compound	symmetry	theory	formation energy [eV/atom]
La$_6$Mg$_5$Ti$_5$O$_{24}$	P$\bar{1}$	DFT-r2SCAN	-3.45